DFT results

Compound; Symmetry; Functional; Result
BiSb5WO12; P1; MACE-MPA-0 (machine-learned potential); bulk modulus K 19 GPa
Li2AuAs; P63/mmc; HSE06 hybrid DFT; "elastic stiffness coefficient c33 82.84 GPa; elastic stiffness coefficient c44 18.23 GPa; isotropic Poisson ratio (VRH) 0.313; polycrystalline longitudinal elastic wave velocity vl 3.515 km s⁻¹; isotropic aggregate VS 1.833 km s⁻¹; Debye temperature from elastic constants 238.2 K"